Computed values

| crystal | space group | case | theory | electronic DOS in a window of about ±0.2 eV centered on the Fermi energy [states/eV per atom] | Fermi velocity averaged over the Fermi surface [10⁵ m/s] | direction-averaged Drude plasma frequency [eV] | direction-averaged ρλ [10⁻¹⁶ Ω m²] | lab value |
|---|---|---|---|---|---|---|---|---|
| Pt | Fm-3m | at 4.5 GPa | PBE | 1.823 | 4.234 | 8.664 | 3.531 | Pt (fcc, Fm-3m) at ambient pressure: plasma energy = 5.15 eV (optical) |